1. Al<sub>4</sub>RhLi<sub>3</sub> (Im-3m): r2SCAN formation energy -0.4 eV per atom
2. ZnTiNb2O8 (P2): r2SCAN+rVV10 formation energy -2.8 eV per atom
3. Ga<sub>2</sub>Ca<sub>5</sub>Sb<sub>6</sub> (Pbam): r2SCAN+rVV10 formation energy -0.9 eV per atom
4. ThPb (Fm-3m): r2SCAN formation energy -0.5 eV per atom